DFT results

Substitutional Ru on the Si site in 3C-CSi was studied in DFT (r2SCAN), where its shortest Ru–C separation, defect charge +2 equals 1.95 Å, its Δr(Ru) from the lattice site, q = +2 equals 0.01 Å, its shortest Ru–C separation, defect charge +1 equals 1.97 Å, its Δr(Ru) from the lattice site, q = +1 equals 0.00 Å, its shortest Ru–C separation, defect charge 0 equals 1.99 Å and its Δr(Ru) from the lattice site, q = 0 equals 0.01 Å.